Relaxed structures from a DFT study of these cases:
- interstitial He in TaC (Fm-3m)
- a neutral C vacancy in TaC (Fm-3m)
- He trapped at a vacancy of C in TaC (Fm-3m)
- a neutral Ta vacancy in TaC (Fm-3m)
- He trapped at a vacancy of Ta in TaC (Fm-3m)
- He migration by the interstitial mechanism in TaC (Fm-3m)

They can include metastable forms, forms that only their symmetry keeps from distorting, and reference structures, such as a clean host or a free molecule. Many lattices were held, and may come from another functional. Learned potentials proposed many of the starting structures, and made any amorphous part.

A supercell (64 C, 1 He and 64 Ta atoms), relaxed in r2SCAN:
129
Lattice="0 8.9341 8.9341 8.9341 0 8.9341 8.9341 8.9341 0" pbc="T T T"
C 2.173 2.173 2.173
C 4.509 4.509 2.198
C 6.704 6.704 2.234
C 8.929 8.929 2.234
He 3.32 3.32 3.318
C 4.509 2.198 4.508
C 2.198 4.509 4.509
Ta 4.546 4.546 4.546
C 6.714 4.465 4.465
Ta 8.92 4.462 4.462
C 4.465 6.714 4.464
Ta 6.694 6.694 4.484
C 8.936 6.7 4.468
Ta 4.463 8.919 4.463
C 6.7 8.936 4.468
Ta 8.934 8.934 4.471
C 11.172 8.921 4.464
C 8.921 11.171 4.464
Ta 11.083 11.083 4.562
C 6.704 2.234 6.704
C 4.465 4.465 6.714
Ta 6.694 4.483 6.694
C 8.936 4.468 6.699
C 2.234 6.704 6.704
Ta 4.483 6.694 6.693
C 6.705 6.705 6.706
Ta 8.924 6.71 6.709
C 11.167 6.7 6.7
C 4.468 8.936 6.7
Ta 6.709 8.924 6.709
C 8.929 8.929 6.705
Ta 11.154 8.939 6.695
C 13.401 8.932 6.704
C 6.7 11.167 6.7
Ta 8.939 11.155 6.695
C 11.172 11.171 6.714
Ta 13.4 11.17 6.72
C 8.932 13.402 6.704
Ta 11.171 13.4 6.72
C 8.93 2.234 8.93
Ta 4.462 4.461 8.92
C 6.699 4.469 8.936
Ta 8.934 4.471 8.934
C 11.171 4.464 8.921
C 4.469 6.699 8.935
Ta 6.71 6.71 8.924
C 8.93 6.705 8.929
Ta 11.155 6.696 8.939
C 13.402 6.704 8.931
C 2.235 8.929 8.93
Ta 4.472 8.933 8.934
C 6.705 8.929 8.929
Ta 8.935 8.934 8.934
C 11.166 8.937 8.936
Ta 13.404 8.938 8.938
C 15.634 8.934 8.934
C 4.465 11.171 8.921
Ta 6.696 11.155 8.94
C 8.937 11.165 8.936
Ta 11.179 11.179 8.912
C 13.404 11.165 8.94
Ta 15.623 11.16 8.948
C 6.704 13.401 8.932
Ta 8.938 13.402 8.938
C 11.166 13.403 8.941
C 8.934 15.633 8.934
Ta 11.159 15.623 8.948
Ta 11.083 4.563 11.083
Ta 4.562 11.083 11.083
C 8.921 4.464 11.171
C 6.699 6.7 11.168
Ta 8.939 6.695 11.154
C 11.171 6.714 11.172
Ta 13.4 6.72 11.169
C 4.465 8.921 11.171
Ta 6.696 8.94 11.154
C 8.936 8.936 11.166
Ta 11.178 8.913 11.178
C 13.403 8.941 11.166
Ta 15.623 8.948 11.159
C 6.714 11.172 11.172
Ta 8.913 11.178 11.179
C 11.168 11.168 11.168
Ta 13.409 11.16 11.16
C 15.629 11.166 11.166
Ta 17.85 11.167 11.167
Ta 6.721 13.401 11.17
C 8.941 13.403 11.166
Ta 11.16 13.409 11.16
C 13.402 13.401 11.167
Ta 15.651 13.389 11.182
Ta 8.948 15.623 11.159
C 11.166 15.629 11.166
Ta 13.388 15.651 11.181
Ta 11.167 17.85 11.167
C 8.932 6.704 13.401
Ta 11.17 6.72 13.401
C 6.704 8.931 13.401
Ta 8.939 8.939 13.402
C 11.167 8.94 13.403
Ta 6.72 11.17 13.4
C 8.941 11.166 13.403
Ta 11.16 11.16 13.409
C 13.401 11.167 13.401
Ta 15.651 11.181 13.389
C 11.167 13.401 13.401
Ta 13.407 13.407 13.407
C 15.63 13.403 13.404
Ta 17.859 13.407 13.407
C 13.404 15.63 13.403
Ta 15.625 15.624 13.413
Ta 11.182 15.651 13.389
Ta 13.407 17.859 13.407
C 8.934 8.934 15.633
Ta 11.159 8.948 15.624
Ta 8.948 11.159 15.624
C 11.166 11.166 15.629
C 13.404 13.404 15.63
Ta 15.625 13.412 15.625
Ta 13.413 15.625 15.625
C 15.635 15.635 15.635
Ta 17.854 15.646 15.646
Ta 15.645 17.854 15.646
Ta 13.389 11.181 15.65
Ta 11.182 13.389 15.651
Ta 11.167 11.167 17.849
Ta 13.407 13.407 17.859
Ta 15.646 15.646 17.854
Ta 17.864 17.863 17.862

A supercell (63 C, 1 He and 64 Ta atoms), relaxed in r2SCAN:
128
Lattice="0 8.9341 8.9341 8.9341 0 8.9341 8.9341 8.9341 0" pbc="T T T"
Ta 0.017 0.009 0.017
Ta 4.454 4.45 0.018
C 4.466 4.47 2.234
Ta 6.7 4.483 2.235
Ta 4.472 6.687 2.236
C 6.699 6.701 2.233
Ta 8.917 6.701 2.24
Ta 6.714 8.931 2.24
C 8.932 8.936 2.23
He 2.718 1.704 2.718
Ta 4.451 0.015 4.45
C 4.448 2.228 4.448
Ta 4.449 4.44 4.449
Ta 8.966 8.956 4.444
Ta 6.704 2.225 4.486
Ta 0.018 4.45 4.455
C 2.234 4.471 4.466
C 6.702 4.47 4.471
Ta 2.237 6.687 4.472
C 4.471 6.697 4.471
Ta 6.7 6.71 4.476
C 8.931 6.702 4.472
Ta 11.17 6.692 4.487
C 6.705 8.931 4.471
C 11.176 8.95 4.453
Ta 6.712 11.16 4.474
C 8.933 11.17 4.464
Ta 11.138 11.205 4.68
Ta 4.486 2.225 6.705
C 6.701 2.235 6.701
Ta 8.924 2.233 6.712
Ta 2.235 4.483 6.7
C 4.471 4.47 6.701
Ta 6.701 4.48 6.701
C 8.932 4.47 6.703
Ta 11.167 4.476 6.709
C 2.232 6.702 6.699
Ta 4.476 6.709 6.7
C 6.702 6.702 6.702
Ta 8.923 6.7 6.692
C 11.167 6.699 6.703
Ta 13.411 6.711 6.699
Ta 2.24 8.931 6.715
C 4.471 8.931 6.704
Ta 6.695 8.922 6.695
C 8.932 8.93 6.702
Ta 11.174 8.916 6.708
C 13.405 8.93 6.702
Ta 4.474 11.159 6.713
C 6.7 11.168 6.7
Ta 8.915 11.166 6.699
C 11.159 11.178 6.736
C 8.928 13.406 6.702
Ta 6.712 2.233 8.924
C 8.936 2.231 8.937
C 6.702 4.471 8.931
Ta 8.946 4.457 8.947
C 11.168 4.467 8.936
Ta 2.241 6.702 8.917
C 4.472 6.702 8.931
Ta 6.693 6.7 8.923
C 8.931 6.7 8.931
Ta 11.174 6.692 8.924
C 13.404 6.7 8.931
C 2.23 8.936 8.932
C 6.702 8.93 8.932
Ta 8.949 8.942 8.949
C 11.167 8.925 8.935
Ta 13.389 8.947 8.945
C 15.635 8.931 8.932
C 4.464 11.17 8.933
Ta 6.7 11.167 8.915
C 8.934 11.167 8.934
Ta 11.168 11.16 8.904
C 13.409 11.169 8.935
C 6.701 13.407 8.928
Ta 8.944 13.393 8.944
C 11.169 13.401 8.934
Ta 13.394 13.389 8.945
C 8.929 15.631 8.929
Ta 4.444 8.956 8.965
Ta 4.68 11.205 11.138
Ta 11.135 17.649 11.135
Ta 6.709 4.476 11.166
C 8.936 4.466 11.168
Ta 11.16 4.575 11.16
Ta 4.486 6.692 11.17
C 6.703 6.699 11.167
Ta 8.924 6.692 11.173
C 11.165 6.699 11.165
Ta 6.708 8.916 11.174
C 8.935 8.925 11.167
Ta 11.165 8.904 11.165
C 13.405 8.93 11.168
C 4.453 8.95 11.175
C 6.736 11.178 11.159
Ta 8.905 11.159 11.168
C 11.174 11.162 11.174
Ta 13.428 11.171 11.17
C 15.636 11.172 11.164
Ta 17.758 11.176 11.158
C 8.934 13.401 11.169
Ta 11.175 13.43 11.175
C 13.41 13.4 11.166
C 11.157 15.595 11.157
Ta 6.699 6.711 13.412
C 8.931 6.7 13.404
C 6.703 8.931 13.405
Ta 8.944 8.947 13.388
C 11.168 8.93 13.406
Ta 13.391 8.944 13.39
C 8.935 11.169 13.41
Ta 11.17 11.171 13.427
C 13.407 11.167 13.407
Ta 8.945 13.389 13.394
C 11.166 13.4 13.411
Ta 13.388 13.391 13.387
C 15.635 13.404 13.403
C 13.404 15.63 13.404
C 8.932 8.931 15.635
C 11.164 11.172 15.635
C 13.404 13.403 15.635
Ta 15.637 13.413 15.637
C 15.634 15.633 15.634
Ta 17.859 15.633 15.629
Ta 15.629 17.857 15.629
Ta 11.158 11.177 17.758
Ta 15.629 15.634 17.86

A supercell (64 C, 1 He and 63 Ta atoms), relaxed in r2SCAN:
128
Lattice="0 8.9341 8.9341 8.9341 0 8.9341 8.9341 8.9341 0" pbc="T T T"
He -0.001 -0.001 -0.001
Ta 2.184 2.184 0.007
Ta 2.184 0.007 2.184
Ta 0.007 2.183 2.184
C 2.231 2.231 2.231
Ta 4.46 2.235 2.236
Ta 2.236 4.46 2.235
C 4.468 4.467 2.23
Ta 6.699 4.47 2.233
Ta 4.47 6.698 2.233
C 6.701 6.701 2.232
Ta 8.933 6.752 2.183
Ta 6.752 8.933 2.183
C 8.935 8.935 2.303
Ta 4.466 -0.001 4.467
Ta 2.236 2.236 4.46
C 4.468 2.23 4.467
Ta 6.699 2.233 4.47
C 2.23 4.468 4.468
Ta 4.468 4.467 4.466
C 6.704 4.466 4.466
Ta 2.232 6.699 4.469
C 4.466 6.704 4.467
Ta 6.701 6.701 4.471
C 8.935 6.702 4.458
Ta 11.167 6.698 4.468
Ta 4.466 8.934 4.466
C 6.702 8.935 4.458
Ta 8.932 8.933 4.528
C 11.166 8.933 4.462
Ta 6.699 11.166 4.468
C 8.934 11.166 4.462
Ta 4.469 2.234 6.697
C 6.7 2.233 6.701
Ta 2.233 4.469 6.698
C 4.466 4.467 6.703
Ta 6.701 4.471 6.701
C 8.935 4.458 6.702
C 2.233 6.7 6.7
Ta 4.472 6.702 6.702
C 6.698 6.697 6.697
Ta 8.93 6.704 6.704
C 11.172 6.697 6.697
C 4.458 8.936 6.702
Ta 6.704 8.93 6.704
C 8.934 8.934 6.718
Ta 11.163 8.931 6.707
C 13.406 8.936 6.702
Ta 4.468 11.168 6.698
C 6.698 11.171 6.697
Ta 8.932 11.162 6.707
C 11.17 11.17 6.697
C 8.935 13.406 6.701
Ta 8.933 2.183 6.752
Ta 2.183 8.933 6.752
Ta 6.753 2.183 8.933
C 8.935 2.303 8.935
Ta 4.466 4.466 8.933
C 6.701 4.458 8.935
Ta 8.932 4.529 8.932
C 11.166 4.463 8.932
C 4.458 6.702 8.936
Ta 6.704 6.704 8.929
C 8.934 6.718 8.934
Ta 11.163 6.707 8.932
C 13.406 6.702 8.935
Ta 2.183 6.752 8.932
C 2.303 8.935 8.935
Ta 4.529 8.932 8.932
C 6.718 8.934 8.934
Ta 8.933 8.934 8.932
C 11.149 8.934 8.933
Ta 13.341 8.937 8.938
C 15.564 8.933 8.933
C 8.934 11.15 8.934
C 4.463 11.166 8.933
Ta 6.707 11.163 8.931
Ta 11.162 11.162 8.942
C 13.409 11.166 8.932
Ta 8.938 13.341 8.937
Ta 4.467 13.4 8.933
C 6.702 13.406 8.935
C 11.166 13.409 8.932
C 8.933 15.564 8.933
C 8.934 8.933 11.149
Ta 6.699 4.469 11.166
C 8.934 4.462 11.165
C 6.698 6.698 11.171
Ta 8.933 6.706 11.163
C 11.171 6.697 11.17
C 4.463 8.932 11.166
Ta 6.707 8.933 11.163
Ta 11.162 8.943 11.161
C 13.409 8.931 11.166
C 6.696 11.171 11.17
Ta 8.941 11.161 11.162
C 11.17 11.171 11.17
Ta 13.392 11.167 11.169
C 15.635 11.168 11.168
C 8.933 13.409 11.166
Ta 11.17 13.394 11.169
C 13.402 13.4 11.164
C 11.168 15.635 11.167
Ta 13.402 15.631 11.167
Ta 8.938 8.937 13.34
Ta 8.933 4.467 13.399
C 8.935 6.702 13.406
C 6.702 8.935 13.406
C 11.166 8.933 13.409
C 8.933 11.166 13.409
Ta 11.17 11.17 13.393
C 13.402 11.165 13.401
Ta 8.934 13.4 13.4
C 11.165 13.401 13.401
Ta 13.402 13.402 13.402
C 15.638 13.4 13.4
C 13.4 15.638 13.4
Ta 15.634 15.635 13.403
C 8.933 8.933 15.564
C 11.168 11.168 15.635
Ta 11.167 13.401 15.631
C 13.4 13.401 15.638
Ta 15.634 13.404 15.635
Ta 13.405 15.636 15.635
C 15.636 15.636 15.636
Ta 17.863 15.683 15.683
Ta 15.683 17.863 15.682
Ta 15.682 15.683 17.863
